WNbCN (space group P-6m2) | GGA-PBEsol | density of states within about 0.2 eV of the Fermi energy 0.453 states/eV per atom | avg. Fermi velocity v<sub>F</sub> 5.084 10⁵ m/s
VMo<sub>2</sub>NbO<sub>8</sub> (space group Pmmm, No. 47) | DFT-LDA (remark: doubtful) | density of states within about 0.4 eV of the Fermi energy 0.598 states/eV per atom